{"compound": "NbPt3", "space_group": "Pm-3m", "system": "on the lattice of NbRh3", "method": "optPBE-vdW", "density of states within about 0.2 eV of the Fermi level [states/eV per atom]": 1.272, "mean Fermi velocity [10⁵ m/s]": 2.682}